First-principles data

Cr segregated at the Σ3 (111)[1-10] symmetric tilt grain boundary in fcc Cu (site of lowest segregation energy, one solute atom per 0.66 nm²) was studied in r2SCAN, where its shortest Cr-Cu distance from the solute equals 2.56 Å, its Bader charge of the Cr solute equals 0.75 e, its Hirshfeld magnetic moment of the Cr solute equals 3.40 μB and its Voronoi volume of the Cr solute equals 11.9 Å³.